First-principles data

B2Ga2Al3As7 (R3m) by DFT-r2SCAN -> E_f -0.2 eV atom⁻¹
Hg2SnGeAs4 (I-42m) by DFT-r2SCAN -> E_f 0.0 eV atom⁻¹
V2O2IBr3 (P1) by r²SCAN+rVV10 -> E_f -1.7 eV atom⁻¹
In3Ga3N2P2As2 (P1) by PET-MAD-S 1.6 (machine-learned potential) -> E_f -0.2 eV atom⁻¹
Li2HfI6 (R-3) by vdW-DF3-opt2 -> E_f -1.4 eV atom⁻¹
Ga3As2Sb (P3m1) by DFT-r2SCAN -> E_f -0.3 eV atom⁻¹
Cu2HfSTe2 (C2/m) by r²SCAN+D3(BJ) (remark: doubtful: it includes the strain energy of another functional's geometry) -> E_f -0.7 eV atom⁻¹
WZr3Si3Ge (Pm) by DFT-r2SCAN -> E_f -0.6 eV atom⁻¹
Ba2Ca2SiGeSe8 (Pm) by MACE-MPA-0 (machine-learned potential) -> E_f -1.3 eV atom⁻¹
Pb3Si5 (Cm) by DFT-HSE06 -> E_f 0.3 eV atom⁻¹
Be3Zn2S5 (R3m) by DFT-r2SCAN -> E_f -1.1 eV atom⁻¹
TiVW2N4 (Amm2) by DFT-HSE06 -> E_f -1.0 eV atom⁻¹
GaAlB2Sb4 (Amm2) by DFT-PBEsol -> E_f 0.3 eV atom⁻¹
In2GaPSb2 (I-4m2) by DFT-PBEsol -> E_f -0.1 eV atom⁻¹
TiNb2C2 (Immm) by DFT (LDA) -> E_f -0.7 eV atom⁻¹
CaYNO (P4/mmm) by DFT-HSE06 -> E_f -2.4 eV atom⁻¹